DFT results

According to r2SCAN, hexagonal ordered Hf0.5Zr0.5Pt3 (space group #194) has a bulk modulus B0 of 246 GPa.

According to r2SCAN, tetragonal Pt9RhTi2 (space group #123) has a bulk modulus B0 of 254 GPa.

According to r2SCAN, monoclinic Ag7Ca3Zn4 (space group #12) has a bulk modulus B0 of 67 GPa.

According to r2SCAN, orthorhombic EuHo2S4 (space group #62) has a bulk modulus B0 of 64 GPa.

At the r2SCAN level, orthorhombic ErGeIr (space group #62) shows a bulk modulus B0 of 152 GPa.

According to r2SCAN+rVV10, monoclinic ordered Mg0.5Cd0.5Se (space group #8) has a bulk modulus B0 of 52 GPa.

According to r2SCAN, cubic Ba2MgSn (space group #225) has a bulk modulus B0 of 24 GPa.

According to r2SCAN, cubic scandium trihydride has a bulk modulus B0 of 117 GPa. In experiments on ScH3 (hexagonal (hcp metal sublattice)), the bulk modulus is 103 GPa (pressure derivative 2.6, equation of state fit).

At the r2SCAN level, orthorhombic SSc2Si (space group #63) shows a bulk modulus B0 of 104 GPa.

At the r2SCAN level, monoclinic O6PdRhSr2 (space group #12) shows a bulk modulus B0 of 162 GPa.

According to r2SCAN, orthorhombic CaHf2O8W (space group #65) has a bulk modulus B0 of 196 GPa.

At the r2SCAN+U level, tetragonal CrO6SnZr (space group #102) shows a bulk modulus B0 of 221 GPa.

According to r2SCAN, rhombohedral GaO6SbZn2 (space group #146) has a bulk modulus B0 of 204 GPa.

At the r2SCAN level, orthorhombic BaF5Ga (space group #19) shows a bulk modulus B0 of 47 GPa.

According to r2SCAN, monoclinic Lu(CH3ON)2(HCO2)3 (space group #5) has a bulk modulus B0 of 41 GPa.

At the r2SCAN level, monoclinic Ir5PtRh4 (space group #12) shows a bulk modulus B0 of 328 GPa.

According to r2SCAN, Pd6SiAs2 (space group P-62m) has a bulk modulus B0 of 165 GPa.

At the r2SCAN level, tetragonal Ge3La2O2Sc4 (space group #139) shows a bulk modulus B0 of 90 GPa.

At the r2SCAN+rVV10 level, BaGe2S5 (space group Fd-3m) shows a bulk modulus B0 of 34 GPa.

At the r2SCAN level, orthorhombic As4CuPdSr2 (space group #38) shows a bulk modulus B0 of 73 GPa.

At the r2SCAN level, C15 Ir2Lu shows a bulk modulus B0 of 226 GPa.

According to r2SCAN+U, triclinic BaCoO8S2 (space group #2) has a bulk modulus B0 of 54 GPa.

At the r2SCAN level, tetragonal Fe4MoV5 (space group #123) shows a bulk modulus B0 of 136 GPa.

At the r2SCAN level, tetragonal MgPd2Tb2 (space group #127) shows a bulk modulus B0 of 82 GPa.